r2SCAN+rVV10 run on (2×2)-O/Ru(0001) (0.25 ML, hcp hollow), Si atom (in C3H7ClSi; bonded to C and Cl, and to O and Ru of the surface) of reacted Si(nPr)Cl3 (split into C3H7ClSi (on O and Ru) and 2 × Cl (on Ru)), θ = 0.99 nm⁻² (remark: other products may be lower) finished: Si-C bond distance = 1.86 Å, Si-Cl bond distance = 2.25 Å, distance from adsorbate Si to the bonded surface O atom = 1.67 Å, distance from adsorbate Si to the bonded surface Ru atom = 2.35 Å, vertical distance above the highest heavy atom of the adsorbate-free surface = 0.9 Å
PBEsol at r2SCAN's lattice run on 4H-SiC, Si self-interstitial, 4H polytype, charge state 0, point group Cs (remark: further local modes may be missing) finished: d_min(Si–C) at the defect = 1.778 Å
r2SCAN+rVV10 run on adsorbate-free Ir(111), Si atom (in CH3Cl2Si; bonded to C and 2 Cl, and to Ir of the surface) of reacted SiMeCl3 (split into CH3Cl2Si (on Ir) and Cl (on Ir)), θ = 0.98 nm⁻² (remark: other products may be lower) finished: Si-C bond distance = 1.86 Å, shortest Si–Cl bond = 2.08 Å, largest bond length d(Si–Cl) = 2.20 Å, distance from adsorbate Si to the bonded surface Ir atom = 2.29 Å, vertical distance above the highest heavy atom of the adsorbate-free surface = 2.4 Å
r2SCAN+rVV10 run on amorphous Al2O3 with 7.2 OH per nm², Si atom (in C3H7Cl2Si; bonded to C and 2 Cl, and to O of the surface) of reacted Si(nPr)Cl3 (split into C3H7Cl2Si (on O) and Cl (with no bond to the surface)), coverage 0.90 per nm² (remark: one small patch, and a learned potential made the glass; the surface is metastable, as it has a lower form; other products may be lower) finished: Si-C bond distance = 1.84 Å, shortest Si–Cl bond = 2.04 Å, largest bond length d(Si–Cl) = 2.05 Å, distance from adsorbate Si to the bonded surface O atom = 1.66 Å, vertical distance above the highest heavy atom of the adsorbate-free surface = 0.7 Å
r2SCAN+rVV10 run on O-covered Mo(110) (0.50 ML, threefold sites, 2×1), Si atom (in C3H7Cl2Si; bonded to C and 2 Cl, and to O of the surface) of reacted Si(nPr)Cl3 (split into C3H7Cl2Si (on O) and Cl (on Mo)), θ = 0.89 nm⁻² (remark: other products may be lower) finished: Si-C bond distance = 1.85 Å, shortest Si–Cl bond = 2.04 Å, largest bond length d(Si–Cl) = 2.06 Å, distance from adsorbate Si to the bonded surface O atom = 1.66 Å, vertical distance above the highest heavy atom of the adsorbate-free surface = 1.9 Å
r2SCAN+rVV10 run on adsorbate-free Cu(100), Si atom (in C3H9Si; bonded to 3 C, and to 2 Cu of the surface) of the adsorbed product of the step SiMe3(NMe2) → SiMe3* + NMe2*, θ = 0.99 nm⁻² (remark: the product may have lower forms) finished: Si-C bond distance = 1.90 Å, distance from Si to the nearest surface Cu atom = 2.45 Å, distance from Si to the farthest surface Cu atom bonded to it = 2.56 Å, vertical distance above the highest heavy atom of the adsorbate-free surface = 2.1 Å
r2SCAN+rVV10 run on clean (110) surface of RuAl, Si atom (bonded to C and 3 Cl) of intact adsorbed SiMeCl3, θ = 1.00 nm⁻² (remark: at best metastable, as a reacted form is lower) finished: Si-C bond distance = 1.83 Å, shortest Si–Cl bond = 2.04 Å, largest bond length d(Si–Cl) = 2.07 Å, vertical distance above the highest heavy atom of the adsorbate-free surface = 3.7 Å
r2SCAN+rVV10 run on OH-terminated m-HfO₂(1̄11) (terminal OH: 2.3 nm⁻², bridging OH: 2.3 nm⁻²), Si atom (in C3H7Cl2Si; bonded to C and 2 Cl, and to 2 O of the surface) of the adsorbed product of the step O-H* + Si(nPr)Cl3 → O-Si(nPr)Cl2* + HCl, θ = 0.76 nm⁻² (remark: the product may have lower forms) finished: Si-C bond distance = 1.89 Å, shortest Si–Cl bond = 2.25 Å, largest bond length d(Si–Cl) = 2.29 Å, distance from Si to the nearest surface O atom = 1.64 Å, distance from Si to the farthest surface O atom bonded to it = 1.78 Å, vertical distance above the highest heavy atom of the adsorbate-free surface = 0.6 Å